r²SCAN run on YTi2Ge2 [I4/mmm] finished: interband ε2 at 3 eV = 12, interband ε2 at 5 eV = 12
r²SCAN run on MoRh2B4 [Immm] finished: interband ε2 at 3 eV = 15, interband ε2 at 5 eV = 11
r²SCAN run on Cu2InAl3 [P-4m2] finished: interband ε2 at 0.5 eV = 51, interband ε2 at 0.75 eV = 19, interband ε2 at 1 eV = 7.2, interband ε2 at 1.25 eV = 4.9, interband ε2 at 1.5 eV = 5.5, interband ε2 at 2 eV = 8.9
r²SCAN run on LaScNi₄ [F4̄3m] finished: interband ε2 at 0.5 eV = 87, interband ε2 at 0.75 eV = 72, interband ε2 at 1 eV = 59, interband ε2 at 1.25 eV = 40, interband ε2 at 1.5 eV = 29, interband ε2 at 2 eV = 31